Calculated properties

KCuUS3 (Cmcm) | DFT (r2SCAN) | nearest neighbours (Cu–S): 2.29 Å | nearest neighbours (U–S): 2.73 Å | nearest neighbours (K–S): 3.23 Å
Ca1 Sn4 Te5 (I4/mmm, no. 139), positive charge carriers (holes) | r2SCAN+SOC (remark: The undoped crystal's own electrons and holes change the coefficient by 10 μV/K or more up to 10¹⁹ per cm³ at 600 K and up to 10¹⁹ at 900 K, and the second set's often at heavier doping and lower temperature too. Those values hang on the gap, and on giving electrons and holes the same relaxation time. r2SCAN usually makes a gap too narrow. HSE06 gives these bands a gap of 0.32 eV) | Seebeck coefficient at 300 K (doping 1e+18 per cm³): 265 μV/K | Seebeck coefficient at 300 K (doping 1e+19 per cm³): 120 μV/K | Seebeck coefficient at 300 K (doping 1e+20 per cm³): 72 μV/K | Seebeck coefficient at 300 K (doping 1e+21 per cm³): 19 μV/K